Computed values

Compound & Symmetry & Case & Theory & Remark & Energy of substitution [eV] \\
\hline
Sc$_{3}$ZrCo$_{8}$ & R3m & substitutional Hf impurity at the Sc site (HfSc) (next to 12 Co, 1 Sc and 3 Zr), 1 out of 9 & SevenNet-l3i5 (machine-learned potential) & - & -0.03 \\
bismuth tantalate (BiTaO$_{4}$) & Pnc2 & substitutional Sb impurity at the Bi site (SbBi), 1 out of 4 & MACE-MPA-0 (machine-learned potential) & - & 0.33 \\
Hf$_{2}$Ge & I4/mcm & substitutional Cr impurity at the Ge site (CrGe), 1 out of 8 & r²SCAN & - & 3.08 \\
Ti$_{3}$Zn$_{3}$N & Fd-3m & substitutional Mo impurity at the Ti site (MoTi), 1 out of 12 & r2SCAN+SOC & - & 0.94 \\
HgGeF6 & R-3 & Zn substituting for Hg, 1 in 4 & r²SCAN & - & -2.71 \\
Nb2C & P-3m1 & Al substituting for Nb, 1 in 18 & HSE & - & 1.43 \\
TaCrGaC & P-3m1 & substitutional Se impurity at the C site (SeC) (next to 6 Cr), 1 out of 8 & r²SCAN & - & 2.28 \\
BaAg$_{3}$Te$_{3}$ & R-3 & substitutional I impurity at the Te site (ITe), 1 out of 12 & r²SCAN & - & -1.20 \\
HfCo4Ga3 & P4/mmm & Sc substituting for Hf, 1 in 4 & GGA-PBEsol & - & 0.00 \\
ordered InGaS$_{1.5}$Te$_{1.5}$ & - & substitutional Se impurity at the S site (SeS) (site 1 of 3) in a sheet, 1 out of 6 & r2SCAN+SOC & doubtful: it includes the strain energy of another functional's geometry & 0.11 \\
Cu$_{7}$Sn & Fm-3m & substitutional Bi impurity at the Sn site (BiSn), 1 out of 4 & r²SCAN & doubtful & 1.39 \\
BaIrIn$_{4}$ & Pmma & substitutional Al impurity at the In site (AlIn) (next to 2 Ir), 1 out of 16 & r2SCAN+SOC & doubtful: it includes the strain energy of another functional's geometry & -0.53 \\
chalcopyrite cadmium tin arsenide & I-42d & substitutional Mn impurity at the Cd site (MnCd), 1 out of 8 & HSE & doubtful: it includes the strain energy of another functional's geometry & -0.26 \\
B11 TiAu & P4/nmm & Cd substituting for Au, 1 in 16 & r²SCAN & - & 0.78 \\
Nb3Au2 & I4/mmm & Ru substituting for Nb (next to 2 Au and 12 Nb), 1 in 15 & PET-OMat-S (machine-learned potential) & - & 0.36 \\
BaCoSi$_{2}$ & Pmmn & substitutional Y impurity at the Ba site (YBa), 1 out of 8 & PET-MAD-S 1.6 (machine-learned potential) & - & -0.01 \\